Calculations on Mo$_6$Ta (space group Fmmm, no. 69) with EAM (force field) yield a VRH shear modulus G of 114.1 GPa and a Young's modulus (Voigt–Reuss–Hill average) of 297.6 GPa.
Calculations on rhombohedral ScBi2AlO6 (space group R3) with SevenNet-0 (machine-learned potential) yield a VRH shear modulus G of 50.49 GPa, a Young's modulus (Voigt–Reuss–Hill average) of 130.1 GPa, a c$_{11}$ of 206.5 GPa, a c$_{12}$ of 98.59 GPa, a c$_{13}$ of 46.10 GPa and a c$_{33}$ of 153.2 GPa.
Calculations on Al$_4$Se$_3$S (space group P3m1, no. 156) with PET-MAD-S 1.6+D3(BJ) (machine-learned potential) yield a VRH shear modulus G of 23.15 GPa, a Young's modulus (Voigt–Reuss–Hill average) of 58.06 GPa, a c$_{11}$ of 105.4 GPa, a c$_{12}$ of 28.73 GPa, a c$_{13}$ of 11.76 GPa and a c$_{33}$ of 58.85 GPa.
With PET-OMat-S (machine-learned potential), we obtain for SrAsFeMnO6 (space group R3) (remark: not the ground state) a VRH shear modulus G of 63.47 GPa, a Young's modulus (Voigt–Reuss–Hill average) of 155.5 GPa, a c$_{11}$ of 213.4 GPa, a c$_{12}$ of 79.98 GPa, a c$_{13}$ of 38.74 GPa and a c$_{33}$ of 139.2 GPa.
With SevenNet-0+D3(BJ) (machine-learned potential), we obtain for Al$_2$ScBiO$_6$ (space group P2$_1$/c, no. 14) a VRH shear modulus G of 56.21 GPa and a Young's modulus (Voigt–Reuss–Hill average) of 147.2 GPa.
Calculations on NaYF$_4$ (sodium yttrium fluoride) (space group R$\bar{3}$m, no. 166) with GGA-PBE yield a VRH shear modulus G of 29.94 GPa, a Young's modulus (Voigt–Reuss–Hill average) of 74.80 GPa, a c$_{11}$ of 118.6 GPa, a c$_{12}$ of 42.90 GPa and a c$_{13}$ of 23.10 GPa.
With SevenNet-l3i5 (machine-learned potential), we obtain for AlGa$_2$Sb$_3$ (space group I$\bar{4}$m2, no. 119) a VRH shear modulus G of 17.07 GPa, a Young's modulus (Voigt–Reuss–Hill average) of 43.38 GPa, a c$_{11}$ of 56.69 GPa, a c$_{12}$ of 14.61 GPa, a c$_{13}$ of 23.21 GPa and a c$_{33}$ of 48.22 GPa.
With DFT-LDA, we obtain for Hg5S3Se2 (space group R3m) a VRH shear modulus G of 15.15 GPa, a Young's modulus (Voigt–Reuss–Hill average) of 41.99 GPa, a c$_{11}$ of 87.31 GPa, a c$_{12}$ of 50.62 GPa, a c$_{13}$ of 45.51 GPa and a c$_{33}$ of 94.74 GPa.
With PET-OMat-S (machine-learned potential), we obtain for CrHfN$_2$ (space group P$\bar{6}$m2, no. 187) a VRH shear modulus G of 153.4 GPa, a Young's modulus (Voigt–Reuss–Hill average) of 390.7 GPa, a c$_{11}$ of 427.8 GPa, a c$_{12}$ of 161.4 GPa, a c$_{13}$ of 192.8 GPa and a c$_{33}$ of 720.0 GPa.
Experimentally, SnSe (Pnma) has a Poisson's ratio of 0.37 (ultrasonic pulse echo). Experimentally, SnSe (α, Pnma) has a shear modulus of 16 GPa and a Young's modulus of 39 GPa. Calculations on rocksalt tin selenide (space group Fm$\bar{3}$m, no. 225) with GGA-PBE yield a VRH shear modulus G of 29.74 GPa, a Young's modulus (Voigt–Reuss–Hill average) of 74.22 GPa, a c$_{11}$ of 124.8 GPa, a c$_{12}$ of 11.27 GPa, a c$_{44}$ of 18.70 GPa and a Poisson's ratio (Voigt–Reuss–Hill average) of 0.248.
Calculations on cubic rubidium cadmium chloride (space group Pm$\bar{3}$m, no. 221) with PET-OMAD-S (machine-learned potential) yield a VRH shear modulus G of 15.18 GPa, a Young's modulus (Voigt–Reuss–Hill average) of 39.83 GPa, a c$_{11}$ of 66.34 GPa, a c$_{12}$ of 19.68 GPa, a c$_{44}$ of 11.31 GPa and a Poisson's ratio (Voigt–Reuss–Hill average) of 0.312.
Calculations on NbTa$_2$P$_3$ (space group P$\bar{6}$2c, no. 190) with PET-OMat-S (machine-learned potential) yield a VRH shear modulus G of 37.81 GPa, a Young's modulus (Voigt–Reuss–Hill average) of 105.0 GPa, a c$_{11}$ of 182.1 GPa, a c$_{12}$ of 153.6 GPa, a c$_{13}$ of 117.0 GPa and a c$_{33}$ of 276.0 GPa.